At the scalar-relativistic LDA level, an isolated pair of neutral F and Nb atoms (lowest electronic state found, head-on collision, by centre-of-mass energy) (remark: not checked against measurements) shows a closest-approach distance at 1 eV of 1.340 Å, a closest-approach distance at 3 eV of 1.303 Å, a closest-approach distance at 10 eV of 1.210 Å, a closest-approach distance at 30 eV of 1.059 Å, a closest-approach distance at 100 eV of 0.847 Å and a closest-approach distance at 300 eV of 0.657 Å.